Simulation summary

Within r²SCAN+D3(BJ)-ATM, a sheet of NbOBr2 [C2] (1 layer) is found to have a valence band maximum below the vacuum level of 6.0 eV.
Within optB88-vdW, a (11-20)-oriented CrRbSe2 surface [R-3m, #166] (3.8 Å thick film) is found to have a maximum local spin moment of 3.052 μB.
ordered Bi2Te2.25S0.75 [Pm, #6] was studied in rev-vdW-DF2, where its ΔH_mix relative to Bi2S3 (Pnma) and Bi2Te3 (Pnma) equals 23.50 meV per atom.
Within HSE06, a film with its surfaces parallel to the (100) planes of Pd8SbTe2 (ca. 7 Å thick, in the ordered crystal's own setting) (remark: doubtful) is found to have a work function φ of 4.6 eV.
Within GGA-PBEsol, a (100)-oriented PdNa2H4 surface [I4/mmm, #139] (13.1 Å thick film) is found to have an electron affinity of 3.5 eV.
Within HSE06, La3Ni7Cu2 [C2/m] is found to have a calculated energy band gap of 0.0 eV.
Within HISS+SOC, a (11-20)-oriented yttrium monoxide surface [R-3m, #166] (10.7 Å thick film) (remark: doubtful: it includes the strain energy of another functional's geometry) is found to have a γ_surf of 1.0 J/m².
a (101)-oriented BiLu2O2 surface [I4/mmm, #139] (7.2 Å thick film) was studied in MACE-MPA-0 (machine-learned potential), where its γ_surf equals 0.7 J/m².
Within r²SCAN, a neutral Ti vacancy in Ba3Ti2SnO9 [Cmm2] (30-atom cell) is found to have a total spin moment m_s of the cell of 4 μB and a maximum local spin moment of 0.699 μB.
Pt3NbTaS2Se8 [Cm, #8] was studied in rev-vdW-DF2, where its D(E) averaged from about 0.4 eV below to about 0.4 eV above E_F equals 0.350 states/eV per atom and its ΔH_mix relative to Ta2Pt3S2Se8 (C2/m) and Nb2Pt3S2Se8 (C2/m) equals -0.201 meV per atom.
Within HSE06, In substituting for Zn in ZnTiSiO5 [Cc] (1 in 4) is found to have a substitution energy of 1.1 eV.
Within HSE06, Na substituting for Li in LiBaBO3 [P21/c] (1 in 4) is found to have a calculated largest E_g near the Fermi energy of 6.028 eV and a calculated E_LUMO − E_HOMO of 6.028 eV.
AcHO2 [P21/m, #11] was studied in BEEF-vdW, where its cell volume per atom equals 15 Å³/atom.
A film with its surfaces parallel to the (110) planes of Mn3Ta2Hf (about 9 Å thick, with iron in place of the outermost manganese) was studied in GGA-PBEsol, where its work function φ equals 4.5 eV.
Sn4AuPd6Cu [P-3m1, #164] was studied in GGA-PBEsol, where its cell volume per atom equals 17 Å³/atom.
Neutral antisite Si on the Au sublattice in AuPd2Si4 [R-3m, #166] (relative to the pure elements, supercell of 28 atoms) was studied in TPSS (remark: doubtful: it includes the strain energy of another functional's geometry), where its formation energy E_f equals 0.5 eV.